First-principles data

| compound | space group | system | method | calculated band gap [eV] |
|---|---|---|---|---|
| Mo4S3Te5 | Pm, no. 6 | two-dimensional (2D) nanosheet, 2 layers | r²SCAN+rVV10 | 0.00 |
| lead zirconium hafnium oxide Pb3ZrHf2O9 | Amm2, no. 38 | - | HSE06@PBE | 3.68 |
| Ag-Ni-Sn compound Ag2NiSn | Pmn21, no. 31 | (100) surface, 6.8 Å film | DFT-PBEsol | 0.00 |
| In2AlP3 | P3m1 | (11-20) surface, 4.1 Å film | HSE06@PBE | 2.64 |